First-principles data

## VW3Cr4 in P4/mmm
r²SCAN results
mean Bader basin volume V_Bader of V: 11.2 Å³
mean Bader basin volume V_Bader of W: 16.8 Å³
mean Bader basin volume V_Bader of Cr: 11.5 Å³

## CaCu8In3 in #160
r²SCAN results
Bader partial charge averaged over Ca sites: 1.31 e
Bader partial charge averaged over Cu sites: -0.26 e
Bader partial charge averaged over In sites: 0.26 e